DFT results

| Crystal | System | Theory | Remark | Energy above the wurtzite phase [meV per formula unit] |
|---|---|---|---|---|
| layered hexagonal (held flat) Al<sub>0.67</sub>Sc<sub>0.33</sub>N with O on 6.25% of anion sites and compensating vacancies on 2.08% of cation sites | fully relaxed Al<sub>31</sub>Sc<sub>16</sub>N<sub>45</sub>O<sub>3</sub> supercell, one special quasi-random structure | LDA | not checked against measurements | 42.1 |
| rock salt GaN with Dy on 25% of the cation sites | stress-free, one quasi-random Ga36Dy12N48 cell | PBEsol | the same calculation in r2SCAN+rVV10 missed its lab check | 502.8 |
| boron-doped zinc blende AlN, 25 at.% on the cation sublattice | fully relaxed Al<sub>36</sub>B<sub>12</sub>N<sub>48</sub> supercell, one special quasi-random structure | PBEsol | not checked against measurements | 8.3 |
| layered hexagonal (held flat) Al0.67Sc0.33N with Ca on 4.17% of the cation sites and Si on 4.17% of the cation sites | stress-free, one quasi-random Al28Sc16Si2Ca2N48 cell | HSE06 on r2SCAN+rVV10 geometries | not checked against measurements | 84.7 |